Computed values

We ran optB88-vdW//rev-vdW-DF2 on the reaction SiClI* → SiI* + Cl* on Si-terminated ZrSi2(021) (axes c < a < b) (remark: the same calculation in rev-vdW-DF2 missed its lab check; the saddle is mainly another motion than the bond's breaking) and found that its activation barrier from the adsorbed reactant is 0.25 eV.

We ran r2SCAN+rVV10 on a ferroelectric Pca2_1 Hf0.5Zr0.5O2(001) film sandwiched between W(110) electrodes under short-circuit conditions (8 cation planes thick, ordered alloy, bcc W strained to fit the film, abrupt single-domain model, polarization counted from cubic fluorite, with Y in place of all the outermost cations and 1/2 O removed for each outermost cation at its top interface, polarized toward the top interface, at the interface that the polarization points toward) (remark: not checked against measurements; the film reconstructed here) and found that its areal density of contacts from the film's O to the electrode's W is 8.8 per nm², its shortest length of contacts from the film's O to the electrode's W is 1.97 Å, its mean length of contacts from the film's O to the electrode's W is 2.19 Å, its areal density of contacts from the film's Y to the electrode's W is 34.1 per nm², its shortest length of contacts from the film's Y to the electrode's W is 2.95 Å and its mean length of contacts from the film's Y to the electrode's W is 3.55 Å.

When antimony replacing zinc (Sb(Zn)) in wurtzite zinc oxide (charge +3, no free-carrier scattering, 1e20 defects/cm³, averaged over directions) is calculated with PBEsol (partly with r2SCAN force constants) + T-matrix and Boltzmann transport (remark: the same calculation in r2SCAN missed its lab check on dopants that give free carriers; the change in the bonds probably reaches beyond the atoms calculated), the lattice thermal conductivity at 300 K (with only the defect's mass change) is 38.5 W/(m K).

We ran transition-state theory on rev-vdW-DF2//r2SCAN+rVV10 on the reaction Si3H8(g) + H* → SiH3* + Si2H6(g) (exchange with a surface group; the molecule's Si atom gives one of its own H atoms to the leaving group, and takes the surface's) at a surface Si atom on Si(110) surface covered with adsorbed hydrogen (1.25 nm² cell) (remark: not checked against measurements) and found that its log10 of the rate of crossing the barrier in s⁻¹ (from the gas at 1 Torr, per free site, 400 °C) is -9.0, its log10 of the rate of crossing the barrier in s⁻¹ (from the gas at 1 Torr, per free site, 600 °C) is -6.6, its log10 of the rate of crossing the barrier in s⁻¹ (from the gas at 1 Torr, per free site, 800 °C) is -5.1, its log10 of the rate of crossing the barrier in s⁻¹ (from the gas at 1 Torr, per free site, 1000 °C) is -4.0, its log10 of the rate constant of crossing the barrier in s⁻¹ (from the adsorbed state, 400 °C) is 0.0 and its log10 of the rate constant of crossing the barrier in s⁻¹ (from the adsorbed state, 600 °C) is 2.8.